First-principles data

Crystal  Symmetry  Case  Method  Remark  Result
SrCaSiO4  P21/c  random alloy  r²SCAN  -  mixing energy 12.0 meV/atom; interaction parameter 0.168 eV per shared site; density 3.96 g/cm³; volume above Vegard's law 0.4 %
wurtzite ZnTe  P63mc  (21-30) surface, ending in ZnTe over ZnTe  r2SCAN+rVV10  -  outer atoms move out from slab middle (Zn) -0.62 Å; outer atoms move out from slab middle (Te) 0.16 Å
Si  -  Ru migration by the interstitial mechanism, diamond-cubic, charge 0, unpaired electrons: 2  RPA+ on r2SCAN's orbitals  By the program's test, r2SCAN's top is a crossing of two electronic states, and not a smooth saddle; r2SCAN's gap at that k-point is only 0.41 eV in one structure, and the RPA is unsure at small gaps  migration barrier (in all three dimensions) 1.11 eV
cadmium beryllium sulfide Cd3BeS4  P-43m, cubic  Ni_Cd  HSE  -  transition level above valence band (0/-1) 2.31 eV; transition level below conduction band (0/-1) 0.44 eV